* non-crystalline Ga-Zn oxide of metal composition Ga:Zn = 2:1, O atom (neighbours Ga at 1.80 Å (which has 4 O), Ga at 1.94 Å (5 O), Ga at 1.97 Å (3 O); 2.9 Å from the defect) at an O vacancy with one H 3.0 Å away (charge 0; as H on metal; the missing O was bonded to 2 Ga and 2 Zn; the metals nearest to the vacant site are Ga at 1.9 Å, Zn at 2.1 Å, Ga at 2.1 Å, Zn at 3.2 Å and Ga at 3.2 Å): LAK on r2SCAN geometries (remark: not checked against measurements; a learned potential made the glass; this form is never the stable one in HSE06) isotropic ¹⁷O hyperfine coupling -35.1 MHz, principal ¹⁷O hyperfine value (smallest in size) -25.5 MHz, principal ¹⁷O hyperfine value (middle in size) -25.6 MHz, principal ¹⁷O hyperfine value (largest in size) -54.1 MHz